DFT results

Task: estimate the r2SCAN result for the Pd-In-Sn compound Pd3InSn2 (Cmcm, #63).
Answer: states at Fermi level with spin-orbit coupling 0.44 per eV per atom

Q: What does r2SCAN+rVV10 give for Ta2CrSe2S4 (R3m, #160)?
A: The states at Fermi level with spin-orbit coupling is 0.43 per eV per atom.

Q: What does r2SCAN+rVV10 give for the tin iridium telluride SnIrTe4 (C2/m, #12)?
A: The states at Fermi level with spin-orbit coupling is 0.36 per eV per atom.

Task: estimate the r2SCAN result for the Sr-Pd-Au-Ga compound Sr2Pd4AuGa3 (P-4m2, #115).
Answer: states at Fermi level with spin-orbit coupling 0.47 per eV per atom

Q: What does r2SCAN give for the Co-Ni-Ir compound Co4NiIr4 (I4/mmm, #139)?
A: The states at Fermi level with spin-orbit coupling is 0.98 per eV per atom and the cohesive energy with spin-orbit coupling is 5.37 eV/atom.

Task: estimate the r2SCAN+rVV10 result for the potassium lead plutonium sulfide K3PbPu3S8 (R-3m, #166).
Answer: states at Fermi level with spin-orbit coupling 0.87 per eV per atom

Q: What does r2SCAN give for the strontium iridium zinc germanide Sr2Ir3ZnGe4 (P-4m2, #115)?
A: The states at Fermi level with spin-orbit coupling is 0.56 per eV per atom.

Q: What does r2SCAN+rVV10 give for the tantalum platinum telluride TaPtTe2 (P21/c, #14)?
A: The states at Fermi level with spin-orbit coupling is 0.48 per eV per atom.

Task: estimate the r2SCAN result for the platinum aluminum germanide Pt5Al2Ge (Pbam, #55).
Answer: states at Fermi level with spin-orbit coupling 0.42 per eV per atom

Task: estimate the r2SCAN result for the bismuth scandium nitride BiSc3N2 (P63/mmc, #194).
Answer: states at Fermi level with spin-orbit coupling 0.40 per eV per atom

Task: estimate the r2SCAN result for Ti2PtSi2 (C2/m).
Answer: states at Fermi level with spin-orbit coupling 0.58 per eV per atom and cohesive energy with spin-orbit coupling 5.62 eV/atom

Task: estimate the r2SCAN result for the Ti-Ta-Fe compound TiTa2Fe3 (P4/mmm, #123).
Answer: states at Fermi level with spin-orbit coupling 0.58 per eV per atom and cohesive energy with spin-orbit coupling 5.69 eV/atom

Q: What does r2SCAN give for the plutonium aluminum germanide Pu2Al3Ge (R-3m, #166)?
A: The states at Fermi level with spin-orbit coupling is 0.83 per eV per atom.

Task: estimate the r2SCAN result for the Sr-Tl compound Sr3Tl5 (Cmcm, #63).
Answer: states at Fermi level with spin-orbit coupling 0.50 per eV per atom

Task: estimate the r2SCAN+rVV10 result for the yttrium cobalt telluride Y3CoTe (P21/m, #11).
Answer: states at Fermi level with spin-orbit coupling 0.53 per eV per atom

Q: What does r2SCAN give for the Ni-Au compound NiAu5 (Amm2, #38)?
A: The states at Fermi level with spin-orbit coupling is 0.47 per eV per atom.

Q: What does r2SCAN give for the Ca-Mg-Cu-Sn compound CaMg2Cu2Sn2 (R-3m, #166)?
A: The states at Fermi level with spin-orbit coupling is 0.21 per eV per atom.

Task: estimate the r2SCAN result for the La-Ni-Au compound La4Ni2Au5 (P2/m, #10).
Answer: states at Fermi level with spin-orbit coupling 0.73 per eV per atom

Task: estimate the r2SCAN result for the Ba-Ag-Au compound BaAg2Au (R3m, #160).
Answer: states at Fermi level with spin-orbit coupling 0.30 per eV per atom

Q: What does r2SCAN give for BiCr4Se8 (R-3m)?
A: The states at Fermi level with spin-orbit coupling is 0.38 per eV per atom.

Task: estimate the r2SCAN+rVV10 result for the potassium americium niobium chloride KAmNb6Cl18 (R3, #146).
Answer: states at Fermi level with spin-orbit coupling 0.46 per eV per atom

Q: What does r2SCAN give for La10Ge3Te3 (P-62m, #189)?
A: The states at Fermi level with spin-orbit coupling is 0.72 per eV per atom.

Q: What does r2SCAN give for Au6Zn7 (R-3m)?
A: The states at Fermi level with spin-orbit coupling is 0.24 per eV per atom.

Q: What does r2SCAN give for the Yb-Co compound YbCo3 (R-3m, #166)?
A: The states at Fermi level with spin-orbit coupling is 1.45 per eV per atom.

Q: What does r2SCAN give for the Ta-Mn-Fe compound Ta3MnFe8 (R3m, #160)?
A: The states at Fermi level with spin-orbit coupling is 0.58 per eV per atom and the cohesive energy with spin-orbit coupling is 5.32 eV/atom.

Task: estimate the r2SCAN result for CeLiSbO (P4/nmm, #129).
Answer: states at Fermi level with spin-orbit coupling 0.59 per eV per atom

Task: estimate the r2SCAN result for the yttrium platinum aluminum silicide Y2PtAl6Si4 (R-3m, #166).
Answer: states at Fermi level with spin-orbit coupling 0.21 per eV per atom and cohesive energy with spin-orbit coupling 4.69 eV/atom

Task: estimate the r2SCAN+rVV10 result for KH2TeCl8 (P-1, #2).
Answer: states at Fermi level with spin-orbit coupling 0.26 per eV per atom

Task: estimate the r2SCAN result for the Sr-Pt-Sn compound Sr3Pt2Sn4 (C2/m, #12).
Answer: states at Fermi level with spin-orbit coupling 0.25 per eV per atom

Task: estimate the r2SCAN+rVV10 result for the potassium lead plutonium chloride KPbPu2Cl8 (Pmmm, #47).
Answer: states at Fermi level with spin-orbit coupling 0.80 per eV per atom

Q: What does r2SCAN give for the Rh-Pt-Al compound Rh2PtAl (Cmmm, #65)?
A: The states at Fermi level with spin-orbit coupling is 0.70 per eV per atom and the cohesive energy with spin-orbit coupling is 5.37 eV/atom.

Q: What does r2SCAN give for SrPd3Au2 (P6/mmm)?
A: The states at Fermi level with spin-orbit coupling is 0.50 per eV per atom.